Simulation summary

| Formula | Space group | Case | Theory | Remark | Result |
|---|---|---|---|---|---|
| WMoO₆ | P4mm | neutral vacancy on the O sublattice (next to 1 W), 32 atoms per supercell | AM05 | doubtful | net spin moment of the cell 0.038 μB |
| TiSnS₃Se | P3m1 | neutral Sn-on-Se antisite defect, 24 atoms per supercell | LDA | doubtful | net spin moment of the cell 0.280 μB; largest spin moment on one atom 0.077 μB |
| beta-Si₃N₄ | P6₃/m | C substituting for N (site 1 of 2), 1-in-24 replacement | PBE | - | net spin moment of the cell 1 μB; largest spin moment on one atom 0.228 μB |
| wurtzite ZnO | P63mc | N substituting for O, 1 in 18 | LDA | - | net spin moment of the cell 0.990 μB; largest spin moment on one atom 0.258 μB |
| Li₄PbSe₂I₂ | P4/mmm | neutral Pb-on-I antisite defect (4-fold site), 36 atoms per supercell | r2SCAN | doubtful | net spin moment of the cell 0.333 μB; largest spin moment on one atom 0.064 μB |
| AlInO₃ | R3c | neutral vacancy on the Al sublattice, 40 atoms per supercell | PBE+D3(BJ) | - | net spin moment of the cell 3 μB; largest spin moment on one atom 0.364 μB |
| CdSiMoO₆ | P312 | neutral Mo interstitial, 27 atoms per supercell | PBEsol | - | net spin moment of the cell 0.000 μB; largest spin moment on one atom 1.655 μB |
| Ge₅Si₇ | P3m1 | Al substituting for Ge (site 5 of 5), with 5% aluminum | PBEsol | doubtful: the moment doesn't fit the electron count, so bands are partly filled on this k-mesh | net spin moment of the cell 0.555 μB; largest spin moment on one atom 0.027 μB |
| wurtzite MgTe | P6₃mc | neutral vacancy on the Mg sublattice, 36-atom supercell at -0.75% (0001) epitaxial strain | PBE | doubtful | net spin moment of the cell 2 μB |
| Tl2Ga2Se3Te | P3m1 | Hg substituting for Tl (next to 3 Se and 1 Tl), 1 in 8 | PBE+D3(BJ) | doubtful | net spin moment of the cell 0.480 μB; largest spin moment on one atom 0.059 μB |
| Sc₅AlN₆ | C2/m | C substituting for N (next to 6 Sc), 1-in-12 replacement | PBEsol | doubtful | net spin moment of the cell 0.002 μB; largest spin moment on one atom 0.001 μB |
| PtSSe | P3m1 | neutral F in an interstitial position, 24 atoms per supercell | r2SCAN+rVV10 | doubtful | net spin moment of the cell 0.001 μB; largest spin moment on one atom 0.000 μB |
| GeSiO4 | Cmmm | N substituting for O (next to 2 Ge and 1 Si), 1 in 16 | PBE+D3(BJ) | - | net spin moment of the cell 1 μB; largest spin moment on one atom 0.533 μB |
| InGaPAs | P3m1 | neutral vacancy on the Ga sublattice, 36 atoms per supercell | PBE | doubtful | net spin moment of the cell 0.237 μB; largest spin moment on one atom 0.029 μB |
| LiH₂N | C2 | neutral vacancy on the H sublattice (site 2 of 2), 32 atoms per supercell | PBEsol | - | net spin moment of the cell 1 μB |
| SnGeSiN₄ | Cm | neutral vacancy on the Ge sublattice (6-fold site), 28 atoms per supercell | vdW-DF | - | net spin moment of the cell 3.999 μB; largest spin moment on one atom 0.529 μB |